Computed values

In4SbAs3 in P-43m, neutral As vacancy, 32-atom cell; PBEsol (remark: doubtful); net magnetic moment of the simulation cell (spin only): 0.311 Bohr magnetons; largest local magnetic moment (spin contribution): 0.011 Bohr magnetons
RbMgBO3 in P63/mmc, neutral Rb vacancy, 36-atom cell; LDA (remark: doubtful: the moment doesn't fit the electron count, so bands are partly filled on this k-mesh); net magnetic moment of the simulation cell (spin only): 0.739 Bohr magnetons; largest local magnetic moment (spin contribution): 0.077 Bohr magnetons
GaAlPAs in P3m1, Si substituting for Ga (next to 3 As and 1 P), 1 in 8; r²SCAN (remark: doubtful); net magnetic moment of the simulation cell (spin only): 0.318 Bohr magnetons; largest local magnetic moment (spin contribution): 0.029 Bohr magnetons
AlBN2, substitutional oxygen impurity at the nitrogen site (next to 2 B) in a sheet, 1/16 substitution; optB88-vdW (remark: doubtful); net magnetic moment of the simulation cell (spin only): 0.500 Bohr magnetons; largest local magnetic moment (spin contribution): 0.148 Bohr magnetons
Sb2Te3, neutral antimony on the tellurium site (3-fold site) in a sheet, 35 atoms/cell; PBE (remark: doubtful); net magnetic moment of the simulation cell (spin only): 0.436 Bohr magnetons; largest local magnetic moment (spin contribution): 0.015 Bohr magnetons
InGa3Se3S in P3m1, substitutional germanium impurity at the gallium site (next to 1 In and 3 Se), 1/12 substitution; LDA (remark: doubtful); net magnetic moment of the simulation cell (spin only): 0.004 Bohr magnetons; largest local magnetic moment (spin contribution): 0.001 Bohr magnetons
potassium platinum fluoride (K2PtF6) in P-3, neutral hydrogen interstitial, 27 atoms/cell; PBE; net magnetic moment of the simulation cell (spin only): 1 Bohr magnetons; largest local magnetic moment (spin contribution): 0.657 Bohr magnetons
tungsten molybdenum selenide (WMoSe4) in P-6m2, substitutional vanadium impurity at the molybdenum site, -1.2% (0001) epitaxial strain, dopant fraction 1/4; LDA (remark: doubtful); net magnetic moment of the simulation cell (spin only): 0.003 Bohr magnetons; largest local magnetic moment (spin contribution): 0.001 Bohr magnetons
magnesium zirconium oxide (Mg2Zr3O8) in P63mc, neutral magnesium on the zirconium site, 26 atoms/cell; r²SCAN; net magnetic moment of the simulation cell (spin only): 2 Bohr magnetons; largest local magnetic moment (spin contribution): 0.674 Bohr magnetons
magnesium nickel fluoride (Mg3NiF8) in P2/m, neutral hydrogen interstitial, 24 atoms/cell; PBEsol; net magnetic moment of the simulation cell (spin only): 3 Bohr magnetons; largest local magnetic moment (spin contribution): 1.394 Bohr magnetons
Cd5S3Se2 in Cm, neutral Cd-on-Se antisite (site 1 of 2), 30-atom cell; r²SCAN (remark: doubtful: the moment doesn't fit the electron count, so bands are partly filled on this k-mesh); net magnetic moment of the simulation cell (spin only): 0.631 Bohr magnetons; largest local magnetic moment (spin contribution): 0.079 Bohr magnetons
barium strontium titanium oxide (BaSrTi2O6) in P4mm, neutral vacancy on the titanium sublattice (6-fold site), 30 atoms/cell; rev-vdW-DF2 (remark: doubtful: the moment doesn't fit the electron count, so bands are partly filled on this k-mesh); net magnetic moment of the simulation cell (spin only): 3.874 Bohr magnetons; largest local magnetic moment (spin contribution): 0.430 Bohr magnetons
Si2GeN4 in P21/m, neutral Si vacancy (site 2 of 2), 28-atom cell; PBE; net magnetic moment of the simulation cell (spin only): 4.001 Bohr magnetons; largest local magnetic moment (spin contribution): 0.649 Bohr magnetons
zirconium titanium oxide (ZrTiO4) in I-4m2, substitutional niobium impurity at the titanium site, 1/5 substitution; BLYP (remark: doubtful); net magnetic moment of the simulation cell (spin only): 0.109 Bohr magnetons; largest local magnetic moment (spin contribution): 0.025 Bohr magnetons
hafnium titanium oxide (HfTiO4) in P21, substitutional niobium impurity at the titanium site, 12.5% Nb doping; PBEsol (remark: doubtful); net magnetic moment of the simulation cell (spin only): 1 Bohr magnetons
Ge4S7Se in R3m, neutral vacancy on the germanium sublattice (next to 6 S), 24 atoms/cell; r²SCAN (remark: doubtful: the moment doesn't fit the electron count, so bands are partly filled on this k-mesh); net magnetic moment of the simulation cell (spin only): 3.664 Bohr magnetons; largest local magnetic moment (spin contribution): 0.301 Bohr magnetons
Hf2SSe3 in P3m1, substitutional arsenic impurity at the sulfur site, 1/4 substitution; HSE06 (remark: doubtful); net magnetic moment of the simulation cell (spin only): 0.500 Bohr magnetons; largest local magnetic moment (spin contribution): 0.111 Bohr magnetons
indium gallium aluminum phosphide (InGaAlP3) in P3m1, substitutional silicon impurity at the phosphorus site (next to 1 Ga and 3 In), 1/12 substitution; HSE06 (remark: doubtful); net magnetic moment of the simulation cell (spin only): 0.000 Bohr magnetons; largest local magnetic moment (spin contribution): 0.000 Bohr magnetons
SiGe5N8 in Pm, neutral vacancy on the nitrogen sublattice (site 7 of 8), 28 atoms/cell; LDA (remark: doubtful); net magnetic moment of the simulation cell (spin only): 0.122 Bohr magnetons; largest local magnetic moment (spin contribution): 0.036 Bohr magnetons
Ga3AlP3Sb in P3m1, Zn substituting for Ga (site 1 of 3), 1 in 12; HSEsol (remark: doubtful); net magnetic moment of the simulation cell (spin only): 0.000 Bohr magnetons; largest local magnetic moment (spin contribution): 0.000 Bohr magnetons
barium iron sulfide (BaFe2S4) in P63, substitutional nickel impurity at the iron site, 1/8 substitution; LDA; net magnetic moment of the simulation cell (spin only): 2 Bohr magnetons; largest local magnetic moment (spin contribution): 2.526 Bohr magnetons
CaBe2CS in P3m1, P substituting for S, under +1.2% of biaxial strain in the (0001) plane (on the ordered crystal's own axes), 1 in 6; HSE06 (remark: doubtful); net magnetic moment of the simulation cell (spin only): 0.000 Bohr magnetons; largest local magnetic moment (spin contribution): 0.000 Bohr magnetons
anti-Ruddlesden–Popper Ca4As2O in I4/mmm, Sn substituting for As, 10% Sn; rSCAN; net magnetic moment of the simulation cell (spin only): 1 Bohr magnetons; largest local magnetic moment (spin contribution): 0.380 Bohr magnetons
gallium aluminum arsenide (GaAlAs2) in P3m1, neutral vacancy on the arsenic sublattice (site 4 of 6), 48 atoms/cell; PBEsol (remark: doubtful: the moment doesn't fit the electron count, so bands are partly filled on this k-mesh); net magnetic moment of the simulation cell (spin only): 0.778 Bohr magnetons; largest local magnetic moment (spin contribution): 0.049 Bohr magnetons
indium gallium aluminum phosphide (In3GaAl2P6) in P3m1, substitutional tin impurity at the phosphorus site (site 4 of 6), 4.17% Sn doping; HSEsol (remark: doubtful); net magnetic moment of the simulation cell (spin only): 0.000 Bohr magnetons; largest local magnetic moment (spin contribution): 0.000 Bohr magnetons
rock-salt LiCl in Fm-3m, substitutional zinc impurity at the lithium site, 1/27 substitution; r2SCAN+D3(BJ)-ATM; net magnetic moment of the simulation cell (spin only): 1 Bohr magnetons; largest local magnetic moment (spin contribution): 0.402 Bohr magnetons
rock-salt LiH, substitutional nickel impurity at the lithium site, 6.25% Ni doping; PBE; net magnetic moment of the simulation cell (spin only): 1 Bohr magnetons; largest local magnetic moment (spin contribution): 0.711 Bohr magnetons
gallium sulfide (GaS), substitutional arsenic impurity at the sulfur site in a sheet, with 12.5% arsenic and +1.2% equibiaxial strain in the sheet plane; PBE; net magnetic moment of the simulation cell (spin only): 1 Bohr magnetons; largest local magnetic moment (spin contribution): 0.163 Bohr magnetons
Nowotny–Juza LiZnP, neutral vacancy on the lithium sublattice, 24 atoms/cell; PBE (remark: doubtful); net magnetic moment of the simulation cell (spin only): 0.000 Bohr magnetons; largest local magnetic moment (spin contribution): 0.000 Bohr magnetons
Ge2SiN4 in I-42d, In substituting for Ge, 25% In; PBE+D3(BJ); net magnetic moment of the simulation cell (spin only): 0.999 Bohr magnetons; largest local magnetic moment (spin contribution): 0.076 Bohr magnetons
KH3F4 in R-3c, neutral vacancy on the fluorine sublattice (next to 1 H), 32 atoms/cell; PBE; net magnetic moment of the simulation cell (spin only): 1 Bohr magnetons; largest local magnetic moment (spin contribution): 0.377 Bohr magnetons
scandium chloride (ScCl3) in R-3, substitutional sulfur impurity at the chlorine site, +1.5% (0001) epitaxial strain, dopant fraction 1/24; PBE+D3(BJ); net magnetic moment of the simulation cell (spin only): 1 Bohr magnetons; largest local magnetic moment (spin contribution): 0.590 Bohr magnetons